Simulation summary

A (1 0 0) slab of TaIrO4 (tantalum iridium oxide) [#12] (slab thickness = 17.8 Å) was studied in DFT-LDA, where its ionisation energy equals 6.51 eV.
Within r2SCAN+D4, a (11-20) slab of AlGa2BAs4 [#160] (slab thickness = 9.6 Å) is found to have an ionisation energy of 5.20 eV.
Within GGA-PBEsol, a (11-20) slab of KBaSb (potassium barium antimonide) [#194] (slab thickness = 11.9 Å) is found to have an ionisation energy of 2.56 eV.
Within SCAN+rVV10, a (1 0 1) slab of Rb2TeCl2Br4 [#87] (slab thickness = 12.2 Å) is found to have an ionisation energy of 6.34 eV.
Within r²SCAN, a (1 1 0) slab of CoAsO4 [#74] (slab thickness = 8.0 Å) is found to have an ionisation energy of 6.55 eV.
Within DFT-LDA, a (1 0 1) slab of ZrRb2Cl4Br2 [#87] (slab thickness = 6.0 Å) is found to have an ionisation energy of 6.91 eV.
Within HSE, the (11-20) surface of RbGeSbBr6 [P312] (10.8 Å film) is found to have an ionisation energy of 6.82 eV.
Within GGA-PBEsol, a (11-20) slab of InGaO2 (indium gallium oxide) [#166] (slab thickness = 6.0 Å) is found to have an ionisation energy of 4.50 eV.
Within HSE, a (0 1 0) slab of CaYO4 (calcium yttrium oxide) [#8] (slab thickness = 7.5 Å) is found to have an ionisation energy of 5.76 eV.
In the lab, Cu2O (Pn-3m) shows an ionisation energy of 5.15 eV (photoemission threshold). The (101) surface of Cu2O [P43212] (10.5 Å film) was studied in r2SCAN+D3(BJ)-ATM (remark: doubtful: the cells may differ in a second way, such as a distortion that only some of them made, so their differences needn't come from the stated change), where its ionisation energy equals 5.02 eV.
Within DFT-LDA, a (11-20) slab of HgCdSeTe [#160] (slab thickness = 6.7 Å) is found to have an ionisation energy of 5.46 eV.
A (110) film of Rb2TeO2F4 (t_film ≈ 10 Å, surface ∥ parent {10-10}_hex, K replacing the outermost Rb) was studied in HISS, where its ionisation energy equals 8.29 eV.
Within SOGGA, a sheet of ZnSnSeTe (remark: doubtful) is found to have an ionisation energy of 5.90 eV.
A (1 0 0) slab of SnPb4SSe4 [#87] (slab thickness = 4.8 Å) was studied in EV93, where its ionisation energy equals 3.94 eV.
Within HSE, a (1 1 0) slab of SnGe2Se2Te [#36] (slab thickness = 11.4 Å) is found to have an ionisation energy of 4.70 eV.
A (10-10) slab of wurtzite InN (slab thickness = 9.2 Å) was studied in HSE, where its ionisation energy equals 5.67 eV.